{"compound": "Ge (germanium)", "system": "complex of H in an interstitial position and substitutional P (H_i–P_Ge), using measured cell parameters, net charge 0", "method": "DFT (r2SCAN)", "Bader charge of Ge (one atom 6.2 Å from the defect's centre) [e]": -0.01}